DFT results

Formula  Space group  Case  Theory  Remark  Formation energy with Fermi level in mid gap [eV]
silicon  -  substitutional Ir, in the growth environment that most promotes this defect  r2SCAN with HSE06 band edges  -  2.17
ordered Ga0.5Al1.5O3  R-3, No. 148  Cl incorporated on the O sublattice, Wyckoff site 18f, x = 0.0, y = 0.31, z = 0.13, optimal growth conditions for forming this defect  r2SCAN with HSE06 band edges  -  3.55
MgCd2Se2S  Cmc21  Se on S's site, in the growth that favours it most  r2SCAN+rVV10 with HSE06 band edges  Its formation energy is below zero at every Fermi level, so either the crystal takes up this defect in bulk, or a competing phase that would limit it isn't listed  -0.22
ordered Hg0.5Cd0.5S  Pna21, No. 33  H interstitial defect, in the growth environment that most promotes this defect  r2SCAN+rVV10 with HSE06 band edges  -  0.70
BiGaTe  Cm, No. 8  O incorporated on the Te sublattice, 2a site (0.78, 0, 0.21), most favorable growth conditions for the defect  r2SCAN+rVV10 with HSE06 band edges  -  1.40
beta-barium pentafluoroaluminate  -  Y incorporated on the Ba sublattice, Wyckoff site 4e at 0.28, 0.23, 0.02, growth conditions giving the lowest defect formation energy  r2SCAN with HSE06 band edges  -  -1.10
ordered In0.5Ga1.5O3  P-1, No. 2  H interstitial defect, in the growth environment that most promotes this defect  r2SCAN with HSE06 band edges  -  -0.35
double perovskite Sr2SmSbO6  -  Sm vacancy defect, in the growth environment that most promotes this defect  r2SCAN with HSE06 band edges  -  0.80
Cd3BeTe4  P-43m  Te vacancy, in the growth that favours it most  r2SCAN+rVV10 with HSE06 band edges  -  1.50
NdGa3(BO3)4  R32  Mg on Nd's site, in the growth that favours it most  r2SCAN with HSE06 band edges  further charges may be stable  -0.18
MgInAlTe4  I-4, No. 82  Sc incorporated on the Mg sublattice, in the growth environment that most promotes this defect  r2SCAN+rVV10 with HSE06 band edges  -  1.03
zinc antimonite  P42/mbc, No. 135  Zn-on-Sb antisite, in the growth environment that most promotes this defect  r2SCAN with HSE06 band edges  -  1.52